DFT results

Formula & Space group & System & Theory & Net magnetic moment [μB per atom] \\
\hline
Sc$_{2}$IrCo & Fm$\bar{3}$m & - & DFT-LDA & 0.03 \\
IrCo$_{2}$NiGa$_{4}$ & R$\bar{3}$m & (11$\bar{2}$0) surface plane, d$_{slab}$ = 10.3 Å & r²SCAN & 0.31 \\
Sc3CoZn2 & P4/mmm & (110) surface, 9.0 Å film & HSE & 0.06 \\
Hf$_{2}$Ti$_{2}$Mn$_{3}$Ir & Pmmm & - & GGA-PBEsol & 0.14 \\